Computed values

Si2/Ru(10-15) by rev-vdW-DF2 (remark: an adsorbate's atoms are at most weakly bonded to each other) → shortest interfacial Si–Ru bond, adsorbate Si to surface Ru 2.41 Å, Si–Si bond length in the adsorbate 2.87 Å
Si3H8 adsorbed on Ru/Si-terminated CsCl-type RuSi(110) precovered with 1.2 dmbd per nm², 1.7 nm² cell, dmbd: 2,3-dimethylbutadiene by rev-vdW-DF2 (remark: an adsorbate has partly split; it may split as it lands) → shortest interfacial Si–Ru bond, adsorbate Si to surface Ru 2.41 Å, nearest-neighbour distance from adsorbate Si to surface Si 2.86 Å, shortest interfacial H–Ru bond, adsorbate H to surface Ru 1.71 Å, longest Si-H bond length in the adsorbate 1.75 Å, longest Si-Si bond length in the adsorbate 2.86 Å